Within PBEsol, AlGa3P4 (space group P-43m) is found to have a density of 3.702 g/cm3, a ⟨d_NN⟩ of 2.358 Å, a lattice parameter a of 5.446 Å, an average nearest-neighbor distance around Ga (CN = 4) of 2.357 Å and an average nearest-neighbor distance around Al (CN = 4) of 2.361 Å.
HfZr (space group P-3m1) was studied in PBEsol, where its density equals 10.29 g/cm3, its ⟨d_NN⟩ equals 2.931 Å, its lattice parameter a equals 4.945 Å, its lattice constant c equals 6.167 Å, its average nearest-neighbor distance around Zr (CN = 11) equals 3.145 Å and its average nearest-neighbor distance around Hf (CN = 11) equals 3.144 Å.
Within PBEsol, MgZnHfSnO6 (space group R3) is found to have a density of 7.085 g/cm3, a ⟨d_NN⟩ of 2.014 Å, a lattice parameter a of 5.250 Å, a lattice constant c of 14.22 Å, an average nearest-neighbor distance around Zn (CN = 3) of 1.998 Å and an average nearest-neighbor distance around Mg (CN = 3) of 2.029 Å.
Within PBE, LuSiGeNbO8 (space group I-4m2) is found to have a density of 5.933 g/cm3, a ⟨d_NN⟩ of 1.776 Å, a lattice parameter a of 6.740 Å, a lattice constant c of 6.120 Å, an average nearest-neighbor distance around Si (CN = 4) of 1.641 Å and an average nearest-neighbor distance around Ge (CN = 4) of 1.766 Å.
Fe2CoRh (space group Fm-3m) was studied in PBEsol, where its density equals 9.419 g/cm3, its ⟨d_NN⟩ equals 2.502 Å, its lattice parameter a equals 5.778 Å, its average nearest-neighbor distance around Rh (CN = 8) equals 2.502 Å and its average nearest-neighbor distance around Co (CN = 8) equals 2.502 Å.
Within PBE, Sn2SiGe5 (space group Cm) is found to have a density of 4.942 g/cm3, a ⟨d_NN⟩ of 2.510 Å, a lattice parameter a of 13.99 Å, a b of 4.206 Å, a lattice constant c of 7.290 Å and a β (conventional cell) of 99.99 °.
CaMgCo4S8 (space group F-43m) was studied in PBEsol, where its density equals 3.897 g/cm3, its ⟨d_NN⟩ equals 2.288 Å, its lattice parameter a equals 9.825 Å, its average nearest-neighbor distance around Mg (CN = 4) equals 2.447 Å and its average nearest-neighbor distance around Ca (CN = 4) equals 2.542 Å.
Within PBE, K3AgCrSeO8 (space group P3m1) is found to have a density of 3.370 g/cm3, a ⟨d_NN⟩ of 1.947 Å, a lattice parameter a of 5.981 Å, a lattice constant c of 7.701 Å, an average nearest-neighbor distance around Cr (CN = 4) of 1.663 Å and an average nearest-neighbor distance around Se (CN = 4) of 1.683 Å.
RbKSn8P6O24 (space group R3) was studied in r2SCAN, where its density equals 3.926 g/cm3, its ⟨d_NN⟩ equals 1.718 Å, its lattice parameter a equals 9.870 Å, its lattice constant c equals 24.73 Å, its average nearest-neighbor distance around K (CN = 12) equals 2.923 Å and its average nearest-neighbor distance around Rb (CN = 12) equals 2.955 Å.
ZrSn3O8 (space group I-42m) was studied in r2SCAN, where its density equals 6.959 g/cm3, its ⟨d_NN⟩ equals 2.013 Å, its lattice parameter a equals 5.048 Å, its lattice constant c equals 10.77 Å, its average nearest-neighbor distance around Zr (CN = 4) equals 2.094 Å and its average nearest-neighbor distance around Sn (CN = 4) equals 2.013 Å.
Pd2CoCuIn8 (space group P422) was studied in PBE, where its density equals 8.529 g/cm3, its ⟨d_NN⟩ equals 2.773 Å, its lattice parameter a equals 6.626 Å, its lattice constant c equals 5.560 Å, its average nearest-neighbor distance around Cu (CN = 10) equals 2.870 Å and its average nearest-neighbor distance around Co (CN = 10) equals 2.773 Å.
Cd3CoSe2S2 (space group Amm2) was studied in PBE, where its density equals 4.986 g/cm3, its ⟨d_NN⟩ equals 2.476 Å, its lattice parameter a equals 4.183 Å, its b equals 8.330 Å, its lattice constant c equals 11.82 Å and its average nearest-neighbor distance around S (CN = 4) equals 2.515 Å.
Si4C3Sn (space group Pm) was studied in PBEsol, where its density equals 4.127 g/cm3, its ⟨d_NN⟩ equals 1.869 Å, its lattice parameter a equals 6.089 Å, its b equals 2.806 Å, its lattice constant c equals 6.325 Å and its β (conventional cell) equals 96.00 °.
NbV2As (space group Ama2) was studied in PBEsol, where its density equals 7.962 g/cm3, its ⟨d_NN⟩ equals 2.468 Å, its lattice parameter a equals 4.814 Å, its b equals 6.833 Å, its lattice constant c equals 6.841 Å and its average nearest-neighbor distance around V (CN = 14) equals 2.803 Å.
Within PBE, Ta2NbSi9C12 (space group P31m) is found to have a density of 5.123 g/cm3, a ⟨d_NN⟩ of 1.926 Å, a lattice parameter a of 5.479 Å, a lattice constant c of 10.62 Å, an average nearest-neighbor distance around Ta (CN = 4) of 2.073 Å and an average nearest-neighbor distance around Nb (CN = 4) of 2.089 Å.
Within PBEsol, HfZr2Sn3N8 (space group C2/m) is found to have a density of 7.393 g/cm3, a ⟨d_NN⟩ of 2.118 Å, a lattice parameter a of 11.05 Å, a b of 6.430 Å, a lattice constant c of 6.395 Å and a β (conventional cell) of 124.9 °.